{"compound": "a-SiO2 with a surface OH coverage of 4.1 per nm²", "system": "reaction [C5H13O2Si]* + Mo(cht)(CO)3 → [C5H13O2Si]Mo(cht)(CO)2* + CO (Mo(cht)(CO)3 = tricarbonyl(cycloheptatriene)molybdenum) at a full inhibitor layer of trimethoxy(propyl)silane (bound by Si(nPr)(OMe)3 + H* → SiC5H13O2* + CH4O; 2.8 per nm²), A = 1.45 nm², P = 10 Pa", "method": "transition-state theory on r2SCAN+rVV10", "remark": "not checked against measurements; an unconfirmed saddle; one patch of a glass that a learned potential made; the slab has a lower form; with estimated vibrations", "log10 of the net rate per site in s⁻¹, ignoring competing reactions (150 °C)": -16.9, "log10 of the net rate per site in s⁻¹, ignoring competing reactions (250 °C)": -13.9, "log10 of the net rate per site in s⁻¹, ignoring competing reactions (350 °C)": -11.9}
{"compound": "non-crystalline Si3N4 with 4.3 surface NH2 and 4.3 surface NH per square nanometer", "system": "reaction N-H* + MoOF4 → N-MoOF3* + HF, A = 1.16 nm², P = 10 Pa", "method": "transition-state theory on optB88-vdW//r2SCAN+rVV10", "remark": "r2SCAN+rVV10 missed its lab check on sticking probabilities; an electron probably moves on adsorption; its edge-sharing tetrahedra may be unusually reactive; one patch of a glass that a learned potential made; the slab has a lower form; with estimated vibrations", "log10 of the net rate per site in s⁻¹, ignoring competing reactions (150 °C)": 4.0, "log10 of the net rate per site in s⁻¹, ignoring competing reactions (250 °C)": 4.2, "log10 of the net rate per site in s⁻¹, ignoring competing reactions (350 °C)": 4.2, "log10 of the net rate per site in s⁻¹, ignoring competing reactions (450 °C)": 4.1}